compound, space group, theory, result
Ba3Mg9Ag2, Immm, DFT (r2SCAN), EFG Vzz (Ag) 6.12 ×10²¹ V/m²; EFG asymmetry (Ag) 0.86
V2Co2GaSb, "I-42d, #122", DFT (r2SCAN), EFG Vzz (V) 1.15 ×10²¹ V/m²; EFG asymmetry (V) 0.99; V quadrupolar coupling constant CQ (absolute value) 1.45 MHz; highest V NQR frequency 0.277 MHz; EFG Vzz (Co) 2.41 ×10²¹ V/m²; EFG asymmetry (Co) 0.88